Crystal  Symmetry  System  Functional  Remark  Vertical optical emission energy, conduction band to defect, charge -1 before capture [eV]
monoclinic HfO2  P21/c  In on Hf's site next to Lu on Hf's site, net spin 1 μB at charge -1 and 0 μB at charge -2, in a metastable form at charge -1  DD-r2SCAN  one charge is never the lowest (negative U); the pair isn't bound at some charges; such values missed their lab check  4.03